Computed values

Fe2VSi (space group Fm-3m), transition: Néel
functional: PBE linear response, mean field
mean-field Néel temperature T_N from linear-response theory: 213 K

Ag2O (space group R-3m)
functional: DFT-PBE
magnetic moment per atom: 0.1 μB per atom

YGeSi (space group Cmcm)
functional: r2SCAN+rVV10
cell volume per atom: 21 Å3/atom

Se2Br (space group No. 8)
functional: r2SCAN+rVV10
E_f: 0.0 eV per atom

Ba4Ru3O10 (space group No. 64)
functional: DFT-r2SCAN
cell volume per atom: 15 Å3/atom

rubidium manganese tribromide (RbMnBr3) (space group No. 194)
functional: r2SCAN+rVV10
maximum local magnetic moment: 4.45 μB
net magnetization: 0.00 T
energy of the lowest non-ferromagnetic order relative to the ferromagnetic state: -42 meV per magnetic atom
measured: ordered moment = 3.6 μB (CsNiCl3 type, for Mn, extrapolated to 0 K, neutron diffraction)

FeOs3 (space group No. 194)
functional: DFT-r2SCAN
E_f: 0.1 eV per atom

rhombohedral yttrium oxide chloride
functional: DD-RSH-CAM with spin-orbit coupling
theoretical Eg^dir − Eg (DD-RSH-CAM): 0.55 eV